First-principles data

LaSbS3 (space group P21/c), neutral sulfur monovacancy (V_S)
functional: r2SCAN+rVV10
change of the net moment by a vacancy: 0.00 μB

Al3Cu2NiEr3 (space group P-62m)
functional: r²SCAN
remark: 4f moments left out
net moment: 0.0 μB per atom

orthorhombic InS
functional: r2SCAN+rVV10
calculated band gap: 1.5 eV
experimental value: band gap = 2.07 eV (β, orthorhombic, indirect)

Zn2Pd2Ba (space group I4/mmm)
functional: r²SCAN
net moment: 0.0 μB per atom